Simulation summary

compound  symmetry  system  method  remark  result
SnSc2Te4  -  atomically thin sheet  DFT (r2SCAN)  -  calculated direct band gap 1.001 eV
monoclinic ordered Sn0.5Si0.5O2  P2  -0.75% axial strain in the [010] direction  DFT (PBE)  doubtful  m_h* (harmonic average over directions) 5.725 m_0
CrHfF7  P21  -  PBE+U  -  a 5.453 Å; b-axis length 5.353 Å; unit cell dimension c 9.205 Å; lattice angle β of the conventional cell 97.40 °
rhombohedral ordered Ga0.2Al0.8As  R3m  (0001) biaxial strain, ε = +1.2%  DFT (PBE)  -  strain energy 3.058 meV atom⁻¹; half-trace of the in-plane stress tensor (compression negative) 1.739 GPa
tetragonal LuNbO4  P-4m2  -  DFT (LDA)  doubtful  effective mass of electrons 0.55 m_0
rhombohedral Mn2Te3  R-3c  -  DFT (PBEsol)  -  a 6.657 Å; theoretical density 7.433 g/cc; distance from tellurium to the furthest atom in its first coordination sphere 2.638 Å
hexagonal AlVO2Se2  P-6m2  at a pressure of 4 GPa  PBE+D3(BJ)  doubtful  density of states within about 0.2 eV of the Fermi energy 0.546 states/eV per atom; spin polarisation near the Fermi level -29.37 %
orthorhombic AsTaO4  Cmmm  -  MACE-MPA-0 (machine-learned potential)  -  cell volume per atom 12.5 Å^3/atom
tetragonal Sr2RuFeO6  P4/mmm  -  DFT (PBEsol)  doubtful  spin polarisation near the Fermi level 16.14 %
trigonal ordered Sn0.25Si0.75O2  P3m1  -  rigid-ion Morse (force field)  -  wavenumber of the lowest-lying optical phonon at the Brillouin zone centre (negative if imaginary) -170.4 1/cm
cubic TaRu3  Pm-3m  -  MACE-MPA-0 (machine-learned potential)  without LO-TO splitting  highest phonon wavenumber at q = 0 (without LO–TO splitting) 154 1/cm
orthorhombic TiIrSi2  Pmn21  -  DFT (PBE)  -  a 3.945 Å; b-axis length 5.725 Å; unit cell dimension c 5.055 Å; theoretical density 8.618 g/cc; nearest-neighbor distance averaged over all atoms 2.519 Å
orthorhombic BaSrCoNiO5  Pmmm  (100) biaxial strain, ε = -4.5%  DFT (PBE)  -  a 3.954 Å; b-axis length 5.328 Å; unit cell dimension c 5.343 Å; theoretical density 6.234 g/cc; nearest-neighbor distance averaged over all atoms 2.049 Å; minimum distance from Sr to its nearest neighbors 2.664 Å
tetragonal ZrNbN2  P4/mmm  (001) biaxial strain, ε = -4.5%  DFT (PBEsol)  -  cell volume per atom 10.3 Å^3/atom
monoclinic ordered Cd0.25Mg0.75O  Pm  -  DFT (PBEsol)  -  effective mass of electrons 0.29 m_0
monoclinic ordered Hf0.5Ti0.5VN2  P2/m  -  MACE-MPA-0 (machine-learned potential)  without LO-TO splitting  highest phonon wavenumber at q = 0 (without LO–TO splitting) 572 1/cm
hexagonal NiBNP  P-6m2  -  rev-vdW-DF2  -  E_f 0.38 eV atom⁻¹
rhombohedral SrAl2HfO6  R32  using the BaAl2HfO6 cell parameters  vdW-DF-C09  -  calculated direct band gap 3.596 eV
hexagonal ScPbAsBr2  P-6m2  -  rVV10  -  wavenumber of the lowest-lying optical phonon at the Brillouin zone centre (negative if imaginary) -77.50 1/cm
orthorhombic BiTaF8  Cmmm  at a pressure of 1.5 GPa  PBE+D3(BJ)  -  cell volume per atom 13.5 Å^3/atom
CrO3  Ama2  +3% uniaxial strain along [100], other dimensions held  PBE+D3(BJ)  doubtful  m_h* (harmonic average over directions) 2.546 m_0
tetragonal Ba2RuNbO6  P4/mmm  uniaxially strained by +3% along [110], zero transverse strain  DFT (r2SCAN)  -  total magnetic moment per atom 0.12 Bohr magnetons per atom
tetragonal Al2NbRu3  P4/mmm  -  DFT (PBE)  -  density of states within about 0.2 eV of the Fermi energy 0.402 states/eV per atom
monoclinic Eu2AlSi6  C2/m  -  PBE+U  -  cell volume per atom 20.5 Å^3/atom